Simulation summary

Within r2SCAN+rVV10, a Si atom (in C6H15O3Si; bonded to 3 O, and to O of the surface) of reacted Si(OEt)4 (split into C6H15O3Si (on Hf and O) and C2H5O (on Hf)) on bare (001) surface of monoclinic HfO₂ (coverage 0.95 per nm²) (remark: the surface is metastable, as it has a lower form; other products may be lower) is found to have a shortest bond length Si-O of 1.61 Å, a longest bond length Si-O of 1.70 Å, a bond length Si-O (to the surface) of 1.59 Å and a height above the adsorbate-free surface's top heavy atom of 1.3 Å.
A Si atom (in a molecule with no bond to the surface; bonded to 3 O and C) of intact adsorbed SiMe(OMe)3 on α-cristobalite SiO2(101) with 4.9 single silanols per nm² (coverage 0.61 per nm²) was studied in r2SCAN+rVV10, where its shortest bond length Si-O equals 1.63 Å, its longest bond length Si-O equals 1.64 Å, its bond length Si-C equals 1.85 Å and its height above the adsorbate-free surface's top heavy atom equals 2.1 Å.